Relaxed structures from a DFT study of these cases, among others:
- the reaction Hf(C2H5)2* + F* + C2H6(g) → Hf(C2H5)3* + HF(g) at a top Hf atom (originally bonded to 6 F) on HfF4(-111)
- the reaction Hf(C2H5)3* + F* → Hf vacancy + HfF(C2H5)3(g) at a top Hf atom (originally bonded to 6 F) on HfF4(-111)
- the reaction Hf* + 4 F* → Hf vacancy + HfF4(g) at a top Hf atom (originally bonded to 6 F) on HfF4(-111)
- the reaction Hf* + 4 F* + 3 C2H6(g) → Hf vacancy + HfF(C2H5)3(g) + 3 HF(g) at a top Hf atom (originally bonded to 6 F) on HfF4(-111)
- the etch reaction HfF4(s) + 3 C2H6(g) → HfF(C2H5)3(g) + 3 HF(g) of bulk HfF4 (C2/c)
- the reaction Hf(C2H5)2* + F* + Zn(C2H5)2(g) → Hf(C2H5)3* + ZnF(C2H5)(g) at a top Hf atom (originally bonded to 6 F) on HfF4(-111)
- the reaction Hf* + 4 F* + 3 Zn(C2H5)2(g) → Hf vacancy + HfF(C2H5)3(g) + 3 ZnF(C2H5)(g) at a top Hf atom (originally bonded to 6 F) on HfF4(-111)
- a top Hf atom (originally bonded to 6 F) carrying 2 C2H5 (the surface has 2 F fewer) on HfF4(-111)

They can include metastable forms and reference structures, such as a clean host or a free molecule. Learned potentials proposed many of the starting structures, and made any amorphous part.

A slab (C6F153H15Hf39), relaxed in r2SCAN+rVV10 with the first 69 atoms held:
213
Lattice="12.5099 0 0 -5.5877 14.193 0 0 0 35" pbc="T T F"
F 2.806 2.562 6
F 9.289 7.303 6.003
F 3.25 12.025 6.001
F 7.399 2.317 6.46
F 1.357 7.042 6.458
F 7.832 11.774 6.458
F 9.179 4.508 6.99
F 3.135 9.234 7.002
F -2.896 13.965 7
Hf 2.873 1.562 7.592
Hf 9.352 6.297 7.591
Hf 3.318 11.026 7.593
F 4.962 1.694 7.654
F -1.068 6.424 7.657
F 5.406 11.157 7.656
F 10.967 2.08 7.878
F 4.935 6.812 7.878
F -1.099 11.543 7.879
F 0.926 1.595 8.066
F 7.404 6.326 8.066
F 1.37 11.058 8.068
Hf 6.797 2.468 8.224
Hf 0.766 7.2 8.225
Hf 7.242 11.93 8.226
F 5.95 4.295 8.403
F -0.084 9.026 8.404
F 6.392 13.757 8.407
F 2.838 3.26 8.813
F 9.318 7.992 8.816
F 3.283 12.723 8.813
F 7.476 0.687 8.967
F 1.449 5.42 8.967
F 7.925 10.15 8.967
F 8.323 3.148 9.326
F 2.291 7.88 9.329
F -3.742 12.61 9.329
F 3.163 0.768 9.55
Hf 11.789 1.54 9.489
F 9.638 5.498 9.549
Hf 5.758 6.271 9.489
Hf -0.275 11.001 9.49
F 3.607 10.232 9.551
F 9.937 0.584 9.859
F 3.909 5.311 9.859
F -2.126 10.045 9.86
F 5.786 2.323 10.029
F 0.604 3.093 10.028
F -0.245 7.053 10.029
F 7.082 7.824 10.027
F 6.231 11.78 10.029
F 1.05 12.554 10.03
F 10.603 3.17 10.136
F 4.571 7.9 10.135
F -1.461 12.632 10.136
F 0.861 0.434 10.394
F 7.336 5.162 10.395
F 1.303 9.893 10.395
Hf 2.266 4.192 10.596
Hf 8.743 8.924 10.597
Hf 2.71 13.655 10.597
F 3.833 2.986 11.087
Hf 9.09 4.203 11.057
F -2.197 7.72 11.088
Hf 3.058 8.934 11.057
F 4.281 12.452 11.087
Hf -2.975 13.665 11.057
F 6.87 0.623 11.476
F 0.838 5.354 11.476
F 7.316 10.086 11.477
F 11.56 1.522 11.607
F 5.51 6.225 11.618
F -0.546 10.924 11.61
F 4.405 0.5 11.702
F -1.624 5.227 11.685
F 4.829 9.969 11.709
F 7.509 3.014 11.786
F 1.459 7.765 11.785
F -4.556 12.478 11.78
Hf 5.538 2.188 12.049
Hf -0.498 6.922 12.042
Hf 5.985 11.649 12.048
F 9.233 0.432 12.212
F 3.202 5.138 12.244
F -2.846 9.858 12.243
F 1.705 3.059 12.308
F 8.177 7.784 12.291
F 2.146 12.564 12.372
F 2.086 0.629 12.643
F 9.878 3.032 12.602
F 8.555 5.35 12.638
F 3.834 7.752 12.582
F 2.495 10.077 12.648
F -2.2 12.468 12.584
F 5.475 4.079 12.844
F 5.922 13.562 12.775
F -0.579 8.814 12.895
Hf 10.646 1.275 13.42
F 3.938 2.238 13.44
F -2.101 6.947 13.398
F 4.361 11.722 13.432
Hf 4.61 6.01 13.462
Hf -1.457 10.721 13.467
F 6.342 1.547 13.827
F 0.124 1.555 13.833
F 0.295 6.338 13.821
F 6.603 6.276 13.83
F 0.531 11.074 13.803
F 6.749 11.055 13.826
Hf 2.056 2.129 14.177
Hf 8.536 6.861 14.155
Hf 2.486 11.504 14.175
F 8.748 1.497 14.326
F 2.705 6.289 14.326
F -3.353 10.967 14.338
F 1.451 4.061 14.542
F 7.878 8.776 14.526
F 2.021 13.481 14.771
F 4.736 7.521 14.939
F -1.346 12.268 14.926
F 10.759 0.035 15.044
F 2.656 0.254 14.994
F 10.75 2.743 14.966
F 9.206 4.996 14.977
F 3.163 9.675 14.995
F 4.736 4.83 15.156
F -1.348 9.616 15.224
Hf 7.258 1.161 15.673
F 3.434 2.523 15.748
F -0.668 4.9 15.737
Hf 1.209 5.914 15.652
F -2.572 7.301 15.667
Hf 7.656 10.595 15.696
F 3.912 11.891 15.738
F 5.299 0.193 15.754
F 5.782 9.666 15.77
F 0.98 2.098 16.013
F 7.529 6.785 15.985
F 1.451 11.414 15.973
F 6.488 12.316 15.992
F 5.995 2.678 16.101
F -0.051 7.449 16.121
F 8.529 2.703 16.461
Hf 10.135 3.999 16.495
F 2.713 4.808 16.474
F 2.544 7.384 16.545
F -3.44 12.054 16.511
Hf -1.981 13.442 16.504
Hf 4.132 8.692 16.593
F -3.455 9.43 16.553
F 9.021 0.363 16.725
Hf 4.86 13.172 16.94
Hf 4.399 3.829 17.115
Hf -1.674 8.524 17.151
F 6.145 4.878 17.33
F 1.984 0.227 17.44
F 5.289 7.206 17.409
F 0.08 9.646 17.383
F -0.665 12.09 17.393
F 11.858 0.321 17.544
F 11.357 2.669 17.486
F 8.612 4.916 17.497
F 2.62 9.785 17.516
F 6.856 0.691 17.596
F 0.873 5.634 17.642
F 7.255 10.631 17.648
F 2.87 12.417 17.946
Hf 7.306 6.507 18.028
F 9.261 7.294 18.038
Hf 0.781 1.853 18.072
F 2.608 2.705 18.079
F -1.605 5.022 18.067
F 4.933 9.591 18.148
Hf 1.199 11.264 18.056
F 4.29 0.192 18.158
F 5.322 12.231 18.525
F 5.222 2.535 18.579
F 3.985 4.904 18.618
F -2.093 9.686 18.591
F -0.748 7.385 18.686
F 7.086 8.338 18.746
H -2.942 11.949 19.075
F 0.434 3.627 19.195
F 0.726 12.992 19.299
Hf 5.852 0.782 19.469
Hf -0.113 5.605 19.481
H 7.279 12.884 19.634
F 7.188 5.712 19.724
Hf 6.564 10.247 19.732
F 1.228 10.415 19.726
F 0.771 1.041 19.759
C -3.272 12.135 20.104
F 7.468 1.43 20.185
C 7.715 12.06 20.207
H 3.925 8.47 20.325
H 3.979 11.062 20.341
F 1.374 6.262 20.419
H -2.886 13.113 20.414
H -2.778 11.375 20.714
F -1.384 5.315 20.836
H 8.629 8.976 20.906
C 4.704 10.447 20.889
F 4.712 0.744 20.959
C 4.084 9.082 21.222
H 7.409 12.255 21.248
H 7.162 8.133 21.338
C 7.614 9.137 21.307
H 3.106 9.171 21.704
H 4.925 10.993 21.816
H 4.724 8.503 21.891
C 7.692 9.713 22.721
H 8.21 10.675 22.736
H 6.697 9.878 23.141
H 8.225 9.053 23.413

A slab (C6F153H15Hf39), relaxed in r2SCAN+rVV10 with the first 69 atoms held:
213
Lattice="12.5099 0 0 -5.5877 14.193 0 0 0 35" pbc="T T F"
F 2.806 2.562 6
F 9.289 7.303 6.003
F 3.25 12.025 6.001
F 7.399 2.317 6.46
F 1.357 7.042 6.458
F 7.832 11.774 6.458
F 9.179 4.508 6.99
F 3.135 9.234 7.002
F -2.896 13.965 7
Hf 2.873 1.562 7.592
Hf 9.352 6.297 7.591
Hf 3.318 11.026 7.593
F 4.962 1.694 7.654
F -1.068 6.424 7.657
F 5.406 11.157 7.656
F 10.967 2.08 7.878
F 4.935 6.812 7.878
F -1.099 11.543 7.879
F 0.926 1.595 8.066
F 7.404 6.326 8.066
F 1.37 11.058 8.068
Hf 6.797 2.468 8.224
Hf 0.766 7.2 8.225
Hf 7.242 11.93 8.226
F 5.95 4.295 8.403
F -0.084 9.026 8.404
F 6.392 13.757 8.407
F 2.838 3.26 8.813
F 9.318 7.992 8.816
F 3.283 12.723 8.813
F 7.476 0.687 8.967
F 1.449 5.42 8.967
F 7.925 10.15 8.967
F 8.323 3.148 9.326
F 2.291 7.88 9.329
F -3.742 12.61 9.329
F 3.163 0.768 9.55
Hf 11.789 1.54 9.489
F 9.638 5.498 9.549
Hf 5.758 6.271 9.489
Hf -0.275 11.001 9.49
F 3.607 10.232 9.551
F 9.937 0.584 9.859
F 3.909 5.311 9.859
F -2.126 10.045 9.86
F 5.786 2.323 10.029
F 0.604 3.093 10.028
F -0.245 7.053 10.029
F 7.082 7.824 10.027
F 6.231 11.78 10.029
F 1.05 12.554 10.03
F 10.603 3.17 10.136
F 4.571 7.9 10.135
F -1.461 12.632 10.136
F 0.861 0.434 10.394
F 7.336 5.162 10.395
F 1.303 9.893 10.395
Hf 2.266 4.192 10.596
Hf 8.743 8.924 10.597
Hf 2.71 13.655 10.597
F 3.833 2.986 11.087
Hf 9.09 4.203 11.057
F -2.197 7.72 11.088
Hf 3.058 8.934 11.057
F 4.281 12.452 11.087
Hf -2.975 13.665 11.057
F 6.87 0.623 11.476
F 0.838 5.354 11.476
F 7.316 10.086 11.477
F 11.559 1.522 11.607
F 5.509 6.224 11.617
F -0.545 10.925 11.612
F 4.405 0.5 11.703
F -1.623 5.228 11.686
F 4.83 9.969 11.71
F 7.509 3.014 11.786
F 1.458 7.766 11.786
F -4.554 12.477 11.779
Hf 5.539 2.187 12.05
Hf -0.498 6.923 12.042
Hf 5.986 11.649 12.048
F 9.231 0.431 12.215
F 3.202 5.136 12.243
F -2.849 9.858 12.247
F 1.702 3.058 12.305
F 8.176 7.782 12.287
F 2.144 12.564 12.372
F 2.085 0.632 12.639
F 9.878 3.032 12.602
F 8.556 5.351 12.637
F 3.833 7.751 12.581
F 2.497 10.081 12.645
F -2.2 12.468 12.584
F 5.476 4.079 12.844
F 5.924 13.562 12.772
F -0.581 8.814 12.895
Hf 10.645 1.272 13.422
F 3.938 2.241 13.44
F -2.101 6.949 13.4
F 4.362 11.724 13.432
Hf 4.609 6.008 13.46
Hf -1.457 10.721 13.469
F 0.123 1.548 13.835
F 6.341 1.547 13.829
F 0.295 6.342 13.821
F 6.603 6.275 13.828
F 0.534 11.063 13.81
F 6.751 11.059 13.826
Hf 2.055 2.13 14.173
Hf 8.536 6.863 14.154
Hf 2.489 11.508 14.174
F 8.746 1.506 14.327
F 2.704 6.288 14.324
F -3.352 10.979 14.348
F 1.454 4.064 14.534
F 7.884 8.78 14.517
F 2.027 13.485 14.768
F 4.734 7.519 14.935
F -1.338 12.271 14.922
F 10.741 0.024 15.038
F 2.657 0.252 14.983
F 10.752 2.74 14.968
F 9.201 4.995 14.974
F 3.155 9.674 14.99
F 4.731 4.827 15.155
F -1.357 9.616 15.226
Hf 7.262 1.162 15.675
F 3.434 2.517 15.749
F -0.665 4.898 15.733
Hf 1.206 5.918 15.651
F -2.575 7.298 15.673
Hf 7.653 10.593 15.701
F 3.922 11.882 15.743
F 5.305 0.196 15.757
F 5.783 9.657 15.756
F 0.978 2.11 16.005
F 7.522 6.791 15.981
F 1.46 11.427 15.977
F 6.492 12.317 15.995
F 5.999 2.679 16.103
F -0.059 7.449 16.125
F 8.536 2.697 16.47
Hf 10.135 4.003 16.49
F 2.706 4.805 16.474
F 2.538 7.384 16.537
F -3.42 12.043 16.541
Hf -1.978 13.442 16.495
Hf 4.126 8.692 16.581
F -3.467 9.417 16.551
F 9.02 0.348 16.733
Hf 4.866 13.162 16.955
Hf 4.393 3.827 17.113
Hf -1.683 8.533 17.16
F 6.139 4.882 17.326
F 1.99 0.237 17.422
F 5.264 7.21 17.413
F 0.074 9.651 17.381
F -0.657 12.094 17.393
F 11.859 0.34 17.495
F 11.354 2.681 17.49
F 8.608 4.918 17.492
F 2.605 9.767 17.513
F 6.858 0.697 17.601
F 0.871 5.641 17.644
F 7.24 10.628 17.645
Hf 7.301 6.504 18.021
F 9.257 7.297 18.049
F 2.91 12.385 17.962
Hf 0.775 1.858 18.06
F 2.604 2.708 18.078
F -1.608 5.036 18.058
F 4.922 9.635 18.118
Hf 1.205 11.261 18.055
F 4.283 0.172 18.166
F 5.212 2.527 18.576
F 3.983 4.901 18.617
F -2.107 9.729 18.574
F 5.387 12.302 18.573
F -0.754 7.398 18.695
F 7.069 8.347 18.687
F 0.43 3.628 19.197
F 0.752 12.995 19.289
H -4.56 12.564 19.389
Hf 5.848 0.778 19.469
Hf -0.119 5.608 19.479
F 0.746 1.01 19.725
F 7.175 5.723 19.723
Hf 6.505 10.206 19.737
F 1.205 10.412 19.725
F 7.447 1.442 20.209
H 3.718 8.528 20.186
H 3.951 11.107 20.333
C 7.768 11.928 20.266
F 1.364 6.262 20.424
H -3.765 11.513 20.554
F -1.4 5.321 20.827
F 4.69 0.698 20.943
H 8.422 8.7 20.889
C 4.623 10.414 20.858
C 3.909 9.08 21.114
H 6.248 13.245 21.122
H 6.869 8.003 21.273
C 7.426 8.954 21.291
C 7.189 12.769 21.413
H 2.935 9.208 21.594
H -4.644 13.57 21.724
H 4.504 8.426 21.755
H 4.863 10.899 21.814
H 6.981 12.162 22.296
C 7.565 9.441 22.733
H 8.215 10.317 22.794
H 6.6 9.725 23.16
H 7.994 8.678 23.388

A slab (C6F153H15Hf39), relaxed in r2SCAN+rVV10 with the first 69 atoms held:
213
Lattice="12.5099 0 0 -5.5877 14.193 0 0 0 35" pbc="T T F"
F 2.806 2.562 6
F 9.289 7.303 6.003
F 3.25 12.025 6.001
F 7.399 2.317 6.46
F 1.357 7.042 6.458
F 7.832 11.774 6.458
F 9.179 4.508 6.99
F 3.135 9.234 7.002
F -2.896 13.965 7
Hf 2.873 1.562 7.592
Hf 9.352 6.297 7.591
Hf 3.318 11.026 7.593
F 4.962 1.694 7.654
F -1.068 6.424 7.657
F 5.406 11.157 7.656
F 10.967 2.08 7.878
F 4.935 6.812 7.878
F -1.099 11.543 7.879
F 0.926 1.595 8.066
F 7.404 6.326 8.066
F 1.37 11.058 8.068
Hf 6.797 2.468 8.224
Hf 0.766 7.2 8.225
Hf 7.242 11.93 8.226
F 5.95 4.295 8.403
F -0.084 9.026 8.404
F 6.392 13.757 8.407
F 2.838 3.26 8.813
F 9.318 7.992 8.816
F 3.283 12.723 8.813
F 7.476 0.687 8.967
F 1.449 5.42 8.967
F 7.925 10.15 8.967
F 8.323 3.148 9.326
F 2.291 7.88 9.329
F -3.742 12.61 9.329
F 3.163 0.768 9.55
Hf 11.789 1.54 9.489
F 9.638 5.498 9.549
Hf 5.758 6.271 9.489
Hf -0.275 11.001 9.49
F 3.607 10.232 9.551
F 9.937 0.584 9.859
F 3.909 5.311 9.859
F -2.126 10.045 9.86
F 5.786 2.323 10.029
F 0.604 3.093 10.028
F -0.245 7.053 10.029
F 7.082 7.824 10.027
F 6.231 11.78 10.029
F 1.05 12.554 10.03
F 10.603 3.17 10.136
F 4.571 7.9 10.135
F -1.461 12.632 10.136
F 0.861 0.434 10.394
F 7.336 5.162 10.395
F 1.303 9.893 10.395
Hf 2.266 4.192 10.596
Hf 8.743 8.924 10.597
Hf 2.71 13.655 10.597
F 3.833 2.986 11.087
Hf 9.09 4.203 11.057
F -2.197 7.72 11.088
Hf 3.058 8.934 11.057
F 4.281 12.452 11.087
Hf -2.975 13.665 11.057
F 6.87 0.623 11.476
F 0.838 5.354 11.476
F 7.316 10.086 11.477
F 11.561 1.523 11.609
F 5.517 6.23 11.62
F -0.543 10.929 11.614
F 4.405 0.5 11.703
F -1.622 5.226 11.686
F 4.832 9.967 11.711
F 7.51 3.012 11.786
F 1.454 7.768 11.786
F -4.555 12.48 11.778
Hf 5.538 2.188 12.048
Hf -0.499 6.922 12.044
Hf 5.989 11.647 12.051
F 9.232 0.43 12.217
F 3.205 5.137 12.239
F -2.849 9.863 12.242
F 1.706 3.063 12.317
F 8.178 7.787 12.294
F 2.137 12.564 12.364
F 2.088 0.631 12.642
F 9.879 3.03 12.601
F 8.555 5.356 12.631
F 3.825 7.747 12.575
F 2.493 10.086 12.636
F -2.202 12.468 12.586
F 5.477 4.08 12.837
F 5.922 13.563 12.779
F -0.584 8.815 12.893
Hf 10.648 1.277 13.42
F 3.94 2.24 13.445
F -2.102 6.949 13.4
F 4.36 11.724 13.423
Hf 4.613 6.007 13.458
Hf -1.459 10.72 13.467
F 0.127 1.544 13.837
F 6.342 1.552 13.826
F 0.298 6.335 13.82
F 6.607 6.268 13.845
F 0.533 11.057 13.816
F 6.758 11.066 13.829
Hf 2.06 2.123 14.184
Hf 8.537 6.859 14.167
Hf 2.484 11.514 14.16
F 8.751 1.508 14.328
F 2.706 6.275 14.323
F -3.348 10.966 14.353
F 7.887 8.779 14.525
F 1.449 4.051 14.561
F 2.029 13.495 14.746
F 4.728 7.53 14.911
F -1.338 12.268 14.924
F 2.667 0.25 14.991
F 10.756 2.737 14.964
F 9.208 4.986 14.955
F 3.146 9.679 14.976
F 10.749 0.018 15.05
F 4.741 4.831 15.149
F -1.341 9.611 15.224
Hf 7.258 1.169 15.669
F -0.672 4.906 15.735
Hf 1.211 5.908 15.653
F -2.56 7.287 15.675
F 5.782 9.667 15.742
Hf 7.658 10.582 15.716
F 3.924 11.884 15.719
F 5.302 0.2 15.758
F 3.436 2.527 15.759
F 0.978 2.075 16.018
F 7.543 6.809 16.005
F 1.472 11.465 15.974
F 6.498 12.312 16.002
F 6.009 2.694 16.1
F -0.043 7.446 16.118
F 8.539 2.694 16.475
Hf 10.131 4.008 16.492
F 2.731 4.822 16.484
F 2.539 7.385 16.533
F -3.426 12.041 16.534
Hf -1.976 13.435 16.504
Hf 4.124 8.694 16.564
F -3.445 9.419 16.551
F 9.008 0.346 16.717
Hf 4.853 13.167 16.921
Hf 4.413 3.843 17.12
Hf -1.651 8.532 17.141
F 6.13 4.917 17.342
F 0.136 9.641 17.35
F 1.984 0.217 17.43
F 5.306 7.253 17.37
F -0.648 12.088 17.389
F 11.826 0.314 17.54
F 11.364 2.672 17.478
F 8.624 4.952 17.451
F 2.616 9.786 17.486
F 6.856 0.694 17.593
F 0.869 5.611 17.642
F 7.256 10.591 17.67
Hf 1.217 11.262 18.043
F 2.951 12.389 17.962
Hf 0.773 1.844 18.077
F 2.586 2.697 18.089
F -1.608 5.017 18.075
Hf 7.313 6.558 18.064
F 9.271 7.351 18.059
F 4.91 9.673 18.084
F 4.285 0.162 18.174
F -1.999 9.786 18.517
F 5.43 12.167 18.48
F 5.219 2.519 18.566
F 3.981 4.867 18.651
F -0.735 7.389 18.683
F 7.034 8.282 18.915
F 0.415 3.603 19.224
H -3.465 11.995 19.182
F 0.766 12.993 19.28
Hf 5.857 0.778 19.466
Hf -0.121 5.595 19.483
F 0.739 0.951 19.725
F 7.298 5.622 19.693
H 3.572 8.125 19.699
F 1.281 10.419 19.716
Hf 6.265 10.463 19.736
H 4.982 7.102 19.993
H -3.637 9.59 20.145
F 7.467 1.42 20.199
C -3.447 11.748 20.252
F 1.371 6.23 20.427
C 4.325 7.846 20.448
C 8.309 10.442 20.533
H -2.391 11.692 20.543
H 6.228 13.027 20.75
F -1.398 5.339 20.838
H -3.886 12.596 20.783
F 4.701 0.731 20.942
C 5.087 9.062 20.962
H 4.678 12.254 20.986
C 5.764 12.105 21.133
H 3.777 7.324 21.236
H 4.399 9.712 21.521
H 8.226 10.289 21.618
H 5.836 8.743 21.708
C 6.065 11.964 22.626
H 7.141 11.934 22.807
H 5.645 11.043 23.04
H 5.664 12.794 23.216
